Computed values

CdZn2Se3 in I-4m2, tetragonal, neutral interstitial Cd, 30-site supercell, all Δμ = 0 relative to the elemental phases by HSE06 → ΔEf 3.04 eV
YbBi2O4Br in P4/mmm, neutral Br interstitial, 32-atom cell, from the pure elements by r2SCAN+rVV10 (remark: doubtful: it includes the strain energy of another functional's geometry) → ΔEf 2.32 eV
GaBNP, neutral Ga-on-B antisite in a sheet, 32-site supercell, all Δμ = 0 relative to the elemental phases by HSE06 (remark: doubtful: it includes the strain energy of another functional's geometry) → ΔEf 1.44 eV
Pd2InO4 in I41/a, tetragonal, neutral H interstitial defect, 28-site supercell, all Δμ = 0 relative to the elemental phases by HSE06 (remark: doubtful: it includes the strain energy of another functional's geometry) → ΔEf -1.23 eV
Hf2NbAl in Cmcm, orthorhombic, neutral Nb-on-Hf antisite, 32-site supercell, all Δμ = 0 relative to the elemental phases by HSE06 (remark: doubtful: it includes the strain energy of another functional's geometry) → ΔEf -0.01 eV
Cd4Zn3S6Se in R3m, rhombohedral, neutral interstitial Cd, 42-site supercell, all Δμ = 0 relative to the elemental phases by PET-OMat-S (machine-learned potential) → ΔEf 2.27 eV
TaTe3 in P21/m, monoclinic, neutral Ta-site vacancy (site 1 of 2), Ta-rich environment, 32 atoms per supercell by HSE06+D3(BJ) (remark: doubtful: it includes the strain energy of another functional's geometry) → ΔEf 3.35 eV
Fe5Ga3 in Cmmm, orthorhombic, neutral Fe-on-Ga antisite (next to 10 Fe and 2 Ga), Fe-rich environment, 32 atoms per supercell by r2SCAN → ΔEf 0.33 eV
VB3 in C2/m, monoclinic, neutral B-site vacancy (7-fold site), V-rich environment, 24 atoms per supercell by PBEsol → ΔEf 2.04 eV
Al8N7P in Cm, neutral N vacancy (site 6 of 7), 32-atom cell, from the pure elements by TM (remark: doubtful: it includes the strain energy of another functional's geometry) → ΔEf 4.15 eV
TiPdPb in F-43m, cubic, neutral Pb-site vacancy, 24-site supercell, all Δμ = 0 relative to the elemental phases by LAK (remark: doubtful: it includes the strain energy of another functional's geometry) → ΔEf 2.87 eV
Cs2SnHgBr6 in Fm-3m, cubic, neutral Sn-site vacancy, 40-site supercell, all Δμ = 0 relative to the elemental phases by LDA (remark: doubtful) → ΔEf 1.21 eV
Ba3Au4Al4 in I-42m, neutral Au interstitial, 33-atom cell, from the pure elements by r2SCAN → ΔEf 0.48 eV
Ga4Al2PAs5 in Pm, monoclinic, neutral Ga-site vacancy (site 2 of 4), 24-site supercell, all Δμ = 0 relative to the elemental phases by AM05 (remark: doubtful: it includes the strain energy of another functional's geometry) → ΔEf 3.59 eV
YbNi2 in Fd-3m, neutral Yb vacancy, 24-atom cell, Ni-rich by r2SCAN (remark: doubtful) → ΔEf 0.73 eV
Mg2AlBiO6 in R3, rhombohedral, neutral Mg-site vacancy (site 2 of 2), 40-site supercell, all Δμ = 0 relative to the elemental phases by r2SCAN → ΔEf 9.36 eV
CaBiBS4 in P-1, triclinic, neutral interstitial Ca, 28-site supercell, all Δμ = 0 relative to the elemental phases by rVV10 → ΔEf -1.56 eV
AmCl3 in P63/m, neutral Am vacancy, 24-atom cell, Cl-rich by PBEsol (remark: doubtful) → ΔEf 0.42 eV
ordered MoS0.25Te1.75 in P1, triclinic, neutral Mo-site vacancy (site 2 of 4), 24-site supercell, all Δμ = 0 relative to the elemental phases by HSE06 (remark: doubtful: it includes the strain energy of another functional's geometry) → ΔEf 3.62 eV
NaAgO in Cmme, orthorhombic, neutral interstitial Ag, 24-site supercell, all Δμ = 0 relative to the elemental phases by MACE-MPA-0 (machine-learned potential) → ΔEf 2.07 eV
LaIrCu in C2/m, monoclinic, neutral Ir-site vacancy, 36-site supercell, all Δμ = 0 relative to the elemental phases by SevenNet-0 (machine-learned potential) → ΔEf 1.68 eV
MnFe2Ni in I4/mmm, tetragonal, neutral Ni-site vacancy, 36-site supercell, all Δμ = 0 relative to the elemental phases by r2SCAN (remark: doubtful: it relaxed to a cell whose proportions differ from the given one's by over 8%) → ΔEf 1.75 eV
Ti2MoC2Si in P3m1, trigonal, neutral Si-site vacancy (12-fold site), 48-site supercell, all Δμ = 0 relative to the elemental phases by r2SCAN+rVV10 → ΔEf 2.02 eV
Ba3Zr2O6 in I4/mmm, neutral O interstitial, 33-atom cell, from the pure elements by PBEsol (remark: doubtful: two programs disagree under PBEsol) → ΔEf -3.91 eV
MgZn5S2Se4 in Cm, monoclinic, neutral Zn-site vacancy (site 1 of 5), 24-site supercell, all Δμ = 0 relative to the elemental phases by vdW-DF2 (remark: doubtful: it includes the strain energy of another functional's geometry) → ΔEf 2.97 eV
Bi2InSb3Te9 in P3m1, trigonal, neutral interstitial Sb, 45-site supercell, all Δμ = 0 relative to the elemental phases by vdW-DF3-opt1 (remark: doubtful: it includes the strain energy of another functional's geometry) → ΔEf 0.97 eV
InGa6P2As5 in Imm2, orthorhombic, neutral P-on-As antisite (site 1 of 5), 28-site supercell, all Δμ = 0 relative to the elemental phases by AM05 (remark: doubtful: it includes the strain energy of another functional's geometry) → ΔEf -0.10 eV
Cr3Se4 in P-1, triclinic, neutral Se-on-Cr antisite (site 2 of 2), Cr-rich environment, 28 atoms per supercell by PET-OMat-S (machine-learned potential) (remark: doubtful) → ΔEf 3.16 eV
tavorite LiFeSO4F in P-1, neutral S vacancy, 32-atom cell, from the pure elements by WC (remark: doubtful: it includes the strain energy of another functional's geometry) → ΔEf 3.96 eV
ScPtGe in Pnma, orthorhombic, neutral interstitial Sc, 24-site supercell, all Δμ = 0 relative to the elemental phases by r2SCAN+SOC (remark: doubtful: it includes the strain energy of another functional's geometry) → ΔEf 2.25 eV
In4Al3As4Sb3 in Cm, monoclinic, neutral In-site vacancy (next to 3 As and 1 Sb), 42-site supercell, all Δμ = 0 relative to the elemental phases by r2SCAN (remark: doubtful) → ΔEf 2.00 eV
PdNi2Si2 in P4/mbm, tetragonal, neutral Ni-site vacancy, 30-site supercell, all Δμ = 0 relative to the elemental phases by PBEsol → ΔEf 1.18 eV